With r²SCAN+rVV10, we obtain for a surface O atom (bonded to Zr, and to S of the adsorbate; accepting an H bond from Cl; 0.4 Å above the adsorbate-free surface's top heavy atom) beside reacted SOCl2 (split into OS (on O and Zr), HCl (with H from the slab, on Zr) and Cl (on Zr)) on ZrO2(-111) (monoclinic, hydroxylated, bridging OH at 4.5 nm⁻²) (areal coverage of 0.75 per square nanometer) (remark: other products may be lower) a length of the O–Zr bond of 2.24 Å, an O–S bond length to the adsorbate of 1.56 Å and an accepted H-bond length (H···acceptor, Cl donor) of 1.54 Å.